Simulation summary

formula & space group & theory & computed band gap [eV] \\
\hline
Ba3 O6 V1 & Cmc2_1 & HSE06 & 1.12 \\